[PBE+D3(BJ)] BaSnF4 (P4/nmm), Ga substituting for Sn, 1 in 4: net μ_spin per cell = 1 μ_B, highest spin magnetic moment among all atomic sites = 0.137 μ_B
[rSCAN] BaSr3S4 (Pm-3m): hole conductivity effective mass (directional harmonic mean) = 0.589 m0
[PET-OMat-S (machine-learned potential)] Sc3B5As7P (#6): cell volume per atom = 17.2 Å^3/atom
[DFT (r2SCAN)] LuTaO4 (lutetium tantalate) (#7), (010) face, 15.1 Å thick: EA = 3.47 eV
[rev-vdW-DF2] MnPSe3 (manganese phosphorus triselenide) (#148), two-dimensional crystal, layer count 1 (remark: not the ground state): N(E) within ~0.2 eV of E_F = 0.408 states/eV per atom, DOS spin polarization near E_F = 47.37 %, highest spin magnetic moment among all atomic sites = 4.040 μ_B
[DFT (r2SCAN)] Ag5Pb2O6 (#162), Pb-site Sb, site fraction 1/4 (remark: doubtful): ΔE_sub = -2.12 eV
[DFT-PBE] L12 VPt3(111) surface, 11.3 Å thick: nearest-neighbor distance averaged over all atoms = 2.672 Å, film thickness (nucleus to nucleus) = 9.050 Å, closest atom–atom distance = 2.599 Å
[MACE-MPA-0 (machine-learned potential)] bcc Fe (Im-3m), (001) surface, 17.0 Å film: surface energy σ = 2.50 J/m^2 [experiment: Fe (δ, Im-3m): mean surface energy 2.08 J/m² (polycrystal)]
[HSE06+D3(BJ)] rock-salt LiCl (Fm-3m), (110) surface, 10.7 Å film: EA = 1.30 eV
[PBE+D3(BJ)] Mg6As2BiSb (#42), neutral Mg vacancy defect (10-fold site), pure-element reservoirs, 30-atom supercell (remark: doubtful: it includes the strain energy of another functional's geometry): E_f = 0.82 eV
[PET-OMat-S+D3(BJ) (machine-learned potential)] VNbO5 (#6): cell volume per atom = 12.6 Å^3/atom
[DFT (r2SCAN)] BiSbTe3, Te-site As (next to 2 Bi and 4 Sb) in a sheet, 16.7% As doping: work function φ = 5.21 eV
[DFT (r2SCAN)] ordered Si1.5Ge1.5N4 (#5): effective mass of electrons = 0.37 m0
[HSE06@PBE] Al6PAs4Sb (#156): theoretical max. energy gap near E_F = 1.107 eV, theoretical energy separation between the highest filled and lowest empty states = 1.107 eV
[DFT-PBEsol] RuCo2NiSi8 (#8): mean Co–neighbor distance (8 nearest neighbors) = 2.305 Å
[r2SCAN+D3(BJ)] Ga2AlP3 (Imm2), (010) surface, 11.7 Å film: surface energy σ = 1.04 J/m^2